DFT results

crystal  symmetry  system  method  result
orthorhombic BaMg2CuIn  Fmm2, No. 42  -  PBEsol  mass density 4.660 g/cm^3
tetragonal WMo7  P4/mmm, No. 123  neutral vacancy on the W sublattice (V_W), W-rich environment, 32 atoms per supercell  MACE-MPA-0 (machine-learned potential)  defect formation enthalpy ΔHf 3.00 eV